hexafluoroacetylacetone (enol) adsorbed on Ru(0001), with a quarter layer of O in hcp hollows (2×2), non-dissociative adsorption, θ = 0.99 nm⁻²; r²SCAN+rVV10 (remark: not checked against measurements); adsorption energy (negative if bound): -1.50 eV
oxidative reaction of H$_2$O$_2$ with the Si–H bond of Si(GeH$_3$)$_2$(SiH$_3$)–H (a molecular model of SiGe) in aqueous medium, multistep oxidation in 1 M etchant with 3 extra explicit solvent waters; LC-ωPBE-D3(BJ)/SMD//B3LYP-D4 (remark: this method missed its lab check; in ωB97M-V/SMD it lies below a neighboring minimum, so is no barrier from that side); Gibbs energy change at 25 °C on going from the separated reactants to transition state 1 (Si-O formation accompanied by 2 H transfers): 108.6 kJ mol⁻¹
hydroxylated wz-ZnO(0001) (5.6 μ-OH nm⁻²), surface Zn atom (bonded to 4 O; 1.2 Å below the adsorbate-free surface's top heavy atom; one of 3 alike) beside reacted SiCl4 (split into Cl3Si (on O) and Cl (on Zn)), coverage 0.92 × 10¹⁴ cm⁻²; r²SCAN ΔSCF on r²SCAN+rVV10 geometries (remark: its lab check passed, but had no case like this; the slab has an unscreened polarization field; other products may be lower); final-state (screening) contribution to the Zn 2p3/2 binding energy shift from the substrate line: 0.21 eV
amorphous SiO$_2$ surface with an OH density of 4.1 nm⁻², reaction [C4H9O3P]H* + Ru(EtCp)(dmpd) → [C4H9O3P]Ru(EtCp)* + Hdmpd (Ru(EtCp)(dmpd) = (2,4-dimethylpentadienyl)(ethylcyclopentadienyl)ruthenium) at a full inhibitor layer of butylphosphonic acid (bound by BuPO3H2 + OH* → PC4H10O3* + H2O; 3.4 per nm²), less one molecule per cell,, supercell area 1.45 nm², p$_{gas}$ = 10 Pa; transition-state theory on HSE06-D3(BJ)//r²SCAN+rVV10 (remark: not checked against measurements; one patch of a glass that a learned potential made; the slab has a lower form; with estimated vibrations); k$_B$ T² d ln k$_{des}$/dT for the gaseous product at 250 °C: 1.53 eV; log10 of the desorption rate constant of the gaseous product in s⁻¹ at 250 °C: 4.9
one Au atom on a free-standing pristine MoSe$_2$ monolayer with the trigonal prismatic 1H structure; rev-vdW-DF2 on r²SCAN+rVV10 geometries (remark: not checked against measurements); cross-layer diffusion barrier starting at the landing site: 3.93 eV
HF adsorbed on the Ir(211) surface; rev-vdW-DF2; ΔZPVE on adsorption: 0.03 eV; net charge of the adsorbed species by Bader analysis: -0.05 e; adsorption-induced work function change at a coverage of one adsorbate per 1.09 nm²: 0.17 eV; highest harmonic vibrational frequency of the adsorbate: 3446 cm^-1
the gas-phase reaction SnCl3(OEt) → SnCl3(OH) + C2H4; transition-state theory on ωB97M-V//PBE0-D3(BJ) (remark: not checked against measurements); log10 k$_{uni}$ (s⁻¹) in the high-pressure limit at 200 °C: -12.9; log10 k$_{uni}$ (s⁻¹) in the high-pressure limit at 300 °C: -8.1; log10 k$_{uni}$ (s⁻¹) in the high-pressure limit at 400 °C: -4.7
a-In–Ga–Zn–O with cation ratio In:Ga:Zn = 5:1:6, In atom (bonded to 6 O; 2.50 Å from the defect) at interstitial H (charge +1; as a hydroxyl; nearest metals Zn at 2.3 Å, Zn at 2.5 Å, In at 2.5 Å, In at 2.7 Å and In at 2.9 Å); LAK on r²SCAN geometries (remark: such values missed their lab check, which had only other elements; a learned potential made the glass); ¹¹⁵In quadrupolar coupling constant C_Q: -109 MHz
P at the Ru(0001)/TiN(111) coincidence interface with N-terminated TiN, one impurity atom per 1.01 nm², near-coincidence match of 16:13 surface cells, in-plane rotation 13.9°, misfit accommodated by straining TiN 0.3% and 0.3%; DFT-PBEsol (remark: not checked against measurements; an idealized interface, with no sites tried inside the TiN); segregation energy at the preferred site with respect to the substitutional position in bulk Ru (negative = exothermic): -0.49 eV
Al$_2$Cu [I4/mcm], Mo dopant on an Al site; DFT-r2SCAN (remark: not checked against measurements); solution energy of Mo relative to bulk Mo and bulk Al: 0.69 eV
an isolated pair of neutral Na and As atoms, lowest electronic state found, relative to the separate atoms; scalar-relativistic LDA (remark: not checked against measurements); two-body interaction energy at 1.1 Å separation: 36.50 eV; two-body interaction energy at 1.2 Å separation: 24.29 eV; two-body interaction energy at 1.3 Å separation: 16.58 eV; two-body interaction energy at 1.4 Å separation: 11.53 eV; two-body interaction energy at 1.5 Å separation: 8.098 eV; two-body interaction energy at 1.6 Å separation: 5.724 eV
a-In–Ga–Zn–O with cation ratio In:Ga:Zn = 2:1:1, Ga atom (bonded to 4 O; 2.64 Å from the defect) at interstitial H (charge -1; as a hydroxyl; nearest metals In at 2.6 Å, In at 2.6 Å, Ga at 2.6 Å, In at 3.0 Å and In at 3.1 Å); LAK on r²SCAN geometries (remark: such values missed their lab check; a learned potential made the glass; it may ionize in a larger cell; metals trap two of the electrons, and in HSE06 such forms are almost never as stable as charge +1; includes a lasting rearrangement of the glass); gallium-71 quadrupolar coupling C_Q: -11.2 MHz
non-crystalline Ga-Zn oxide of metal composition Ga:Zn = 5:1, O atom (bonded to 3 Ga; 3.31 Å from the defect) at an O vacancy (charge +2; the missing O was bonded to 2 Ga and 2 Zn; nearest metals Ga at 2.2 Å, Ga at 2.4 Å, Zn at 2.5 Å, Zn at 2.7 Å and Ga at 3.0 Å); DFT-r2SCAN (remark: not checked against measurements; a learned potential made the glass; includes a lasting rearrangement of the glass; without the cell's charged background, about 0.2 eV higher per unit of positive charge; with the core hole its sign may differ); initial-state O 1s core-level binding energy shift relative to the O average in the defect-free film: 0.98 eV; O 1s binding energy shift in the initial-state approximation, relative to the same atom without the defect: 0.17 eV
β-Ga$_2$O$_3$ film (C2/m phase, ($\bar{2}$01) orientation, free-standing, 6 cation layers), Miller indices referred to a 12.2 × 3.0 × 5.8 Å cell, clean surface; r²SCAN+rVV10 (remark: not checked against measurements); cation layer 1–2 spacing (surface layer = 1, avg. of both sides): 1.347 Å; cation layer 2–3 spacing (surface layer = 1, avg. of both sides): 3.019 Å; cation layer 3–4 spacing (surface layer = 1, avg. of both sides): 1.842 Å
Mn solute atom at the [001] symmetric tilt Σ5 (310) grain boundary in face-centred cubic Cu, replacing Cu at the most open boundary site, coverage of one solute atom per 0.81 nm²; DFT-r2SCAN (remark: this method missed its lab check); solute segregation energy, referenced to a substitutional site in bulk Cu (negative values favour segregation): -0.56 eV
gas-phase reaction BH2I → BH + HI; CCSD(T)//PBE0-D3(BJ) (remark: not checked against measurements; the saddle lies below the separated products); ΔH^‡(298 K), single step: 393.4 kJ mol⁻¹
a-In–Ga–Zn–O with cation ratio In:Ga:Zn = 1:3:2, O atom (bonded to 1 In, 1 Ga and 1 Zn; 2.99 Å from the defect) at interstitial H (charge -1; as a hydroxyl; nearest metals Zn at 2.6 Å, Ga at 2.6 Å, Ga at 2.7 Å, In at 3.3 Å and In at 3.3 Å); DFT-r2SCAN (remark: not checked against measurements; a learned potential made the glass; metals trap two of the electrons, and in HSE06 such forms are almost never as stable as charge +1; without the cell's charged background, about 0.2 eV higher per unit of positive charge; with the core hole its sign may differ); initial-state O 1s core-level binding energy shift relative to the O average in the defect-free film: 0.08 eV; O 1s binding energy shift in the initial-state approximation, relative to the same atom without the defect: 0.23 eV
a-In–Ga–Zn–O with cation ratio In:Ga:Zn = 4:2:3, O atom (bonded to 2 In and 1 Ga at 1.82 to 2.11 Å), quenched sample no. 2, free of defects; DFT-r2SCAN (remark: such values missed their lab check; a learned potential made the glass); electric quadrupole coupling constant C_Q of the O-17 nucleus: 4.00 MHz; η$_Q$: 0.56
the gas-phase reaction Ti(NiPr2)4 → TiH(NiPr2)3 + iPrN=CMe2; ωB97M(2)//PBE0-D3(BJ) (remark: not checked against measurements); reaction enthalpy change, ΔH$_{rxn}$ (298 K): 118.6 kJ mol⁻¹
the aqueous cleavage of the Si-O bond of Si(OH)3-OAl(OH)2(H2O) (a cluster model of a silicate of Al) by HF2⁻, 3 further explicit waters, etchant at 1 mol/L, associative path; ωB97M-V/SMD//B3LYP-D4 (remark: this method missed its lab check; includes the metal's uptake of water; the metal may hold too few waters; forms with a further bridge, which can be much lower, were left out); G(reactant complex) − G(separated reactants) at 25 °C: -15.0 kJ mol⁻¹; ΔG‡(TS1) vs. separated reactants (Si–F formation + H transfer, 25 °C): 36.9 kJ mol⁻¹; Gibbs free energy of the first intermediate (adduct) relative to the separated reactants at 25 °C: 27.8 kJ mol⁻¹; Gibbs free energy change from the isolated reactants to the second transition state (involving 3 H transfers) at 25 °C: 37.7 kJ mol⁻¹; Gibbs free energy change from the separated reactants to the second intermediate, an adduct, at 25 °C: 4.6 kJ mol⁻¹; TS3 free energy vs. free reactants (Si-O bond rupture, 25 °C): 12.9 kJ mol⁻¹
the gas-phase dissociative electron attachment e⁻ + SiCl2(AsH3) → SiCl(AsH3)⁻ (rearranged) + Cl; ωB97M-V//ωB97X-D3(BJ) (remark: not checked against measurements); 0 K thermochemical threshold energy: 1.08 eV
non-crystalline Si$_3$N$_4$ with 4.3 surface NH$_2$ and 4.3 surface NH per square nanometer, reaction N-H* + MoCl5 → N-MoCl4* + HCl at a full inhibitor layer of benzenethiol (bound by PhSH + NH2* → C6H5S* + NH3; 3.4 per nm²), supercell area 1.16 nm², p$_{gas}$ = 10 Pa; transition-state theory on HSE06-D3(BJ)//r²SCAN+rVV10 (remark: not checked against measurements; its edge-sharing tetrahedra may be unusually reactive; one patch of a glass that a learned potential made; the slab has a lower form; with estimated vibrations); log10(k/s⁻¹) from the adsorbed state at 400 °C: -8.3
(10$\bar{1}$4) twin boundary in TaN with the WC structure; DFT-r2SCAN (remark: not checked against measurements; a lower structure may exist); W$_{sep}$ (to plain, relaxed crystal faces): 5.30 J/m^2
Ba-doped rock-salt MgO (2 Ba replacing Mg in 16 formula units), one quasi-random cell, stress-free, space group Fmm2, pseudocubic axes a ≤ b ≤ c; PBEsol on r²SCAN+rVV10 geometries (remark: not checked against measurements; the rock-salt cell is partly reconstructed); ⟨Z*$_{aa}$⟩ of Ba: 2.55 e; mean Born charge of barium in the b direction: 2.62 e; mean Born effective charge Z*$_{cc}$ of Ba: 2.62 e; ⟨Z*$_{aa}$⟩ of Mg: 2.03 e; mean Born charge of magnesium in the b direction: 2.01 e; mean Born effective charge Z*$_{cc}$ of Mg: 2.01 e
gas-phase reaction Al(CH3)3 + cyclo[OSiH2OSiH2OSiH2OSiH2] → Al(OSiH2OSiH2OSiH2OSiH2CH3)(CH3)2, second reactant: a molecular model of a siloxane ring of four Si; surface modeled: silica; transition-state theory with Eckart tunneling on ωB97M-V//ωB97X-D3(BJ) (remark: not checked against measurements); decadic logarithm of the reaction rate constant in cm³ per molecule per second at 100 °C in the high-pressure limit: -20.1; decadic logarithm of the reaction rate constant in cm³ per molecule per second at 200 °C in the high-pressure limit: -19.2; decadic logarithm of the reaction rate constant in cm³ per molecule per second at 300 °C in the high-pressure limit: -18.6; decadic logarithm of the reaction rate constant in cm³ per molecule per second at 400 °C in the high-pressure limit: -18.1
rutile TiO$_2$ with 1 Al_Ti and 1 H_i per 8-f.u. cell, most stable ordering in the search, (110) layer under -2% equibiaxial strain, P1 phase, a ≤ b along the ideal rutile axes; DFT-PBEsol (remark: not checked against measurements; undoped rutile TiO2 comes out much too soft; includes local shifts around the defects); mean polar displacement Δ_Ti along a: 0.055 Å; average polar shift of Ti in the b direction: 0.045 Å; average c-axis polar displacement of titanium atoms: 0.045 Å
one tungsten atom incorporated on the silicon sublattice in the outermost plane of the silicon-terminated (10$\bar{1}$2) face of NbSi$_2$, relaxed W position: off-site; r²SCAN+rVV10 on rescaled rev-vdW-DF2 geometries (remark: the same calculation in rev-vdW-DF2 missed its lab check on pure metals); formation energy of substitutional W on the Si site (referenced to the elemental solids): 3.31 eV; segregation energy relative to the equivalent site 4.1 Å below the surface (negative if this site is favored): 0.78 eV
delta-ZnCl$_2$ (100), reaction Zn* + 2 Cl* + 2 N2H4(g) → Zn vacancy + ZnCl2(N2H4)2(g) at a top Zn atom (originally bonded to 4 Cl), periodic surface cell, 1.82 nm² in area; r²SCAN+rVV10 (remark: not checked against measurements); ΔE$_{rxn}$ per atom removed (overall reaction): 0.42 eV
α-Al$_2$O$_3$, missing Al atom, spin magnetic moments of 2 and 3 μB in charge states +1 and 0, respectively, metastable in charge state 0; DFT-HSE06; (0/1+) level relative to the valence band maximum: 1.18 eV; (0/1+) level's depth below the conduction band minimum: 6.93 eV
gas-phase CH$_4$ activation by Ru(dmbd)(CO)$_2$ to form the oxidative addition product RuH(dmbd)(CH$_3$)(CO)$_2$, dmbd: 2,3-dimethylbutadiene; transition-state theory with Eckart tunneling on ωB97M-V//ωB97X-D3(BJ) (remark: this method missed its lab check on rates; may be far slower at low pressure); decadic logarithm of the reaction rate constant in cm³ per molecule per second at 100 °C in the high-pressure limit: -21.3; decadic logarithm of the reaction rate constant in cm³ per molecule per second at 200 °C in the high-pressure limit: -19.6; decadic logarithm of the reaction rate constant in cm³ per molecule per second at 300 °C in the high-pressure limit: -18.5; decadic logarithm of the reaction rate constant in cm³ per molecule per second at 400 °C in the high-pressure limit: -17.7
cyclo[CH(SiI$_2$)CHCHCHCH] adsorbate on the Ru/Si-terminated (110) facet of RuSi (CsCl type); r²SCAN+rVV10//rev-vdW-DF2 (remark: the same calculation in rev-vdW-DF2 missed its lab check); formation energy ΔE$_f$ with respect to gaseous HI, SiH$_4$, CH$_4$ and H$_2$: 2.38 eV
rutile TiO$_2$ with 1 Nd_Ti and 1 H_i per 8-f.u. cell, space group P1, fully optimized lattice, most stable atomic arrangement found; DFT-PBEsol (remark: not checked against measurements; the rutile cell is partly reconstructed); lowest zone-centre optical mode frequency (25-atom cell, LO–TO splitting neglected): 62 cm^-1; frequency of the highest zone-center optical mode (25 atoms per cell, no LO/TO splitting): 3341 cm^-1